Computed values

DFT-PBEsol predicts that the band of the O-H stretch of weakly hydrogen-bonded OH bonded to Si (the lower in wavenumber of 2 such; 2 modes per cell) at the reacting site before the step O-H* + Mo(NtBu)2(NMe2)2 → O-Mo(NtBu)2(NMe2)* + HNMe2 on low-cristobalite SiO2(101) (single-silanol coverage: 4.9 nm⁻²) (lateral cell size 1.6 nm²) (remark: such values missed their lab check in r2SCAN+rVV10) has a harmonic wavenumber (intensity-weighted mean) of 3492 cm-1.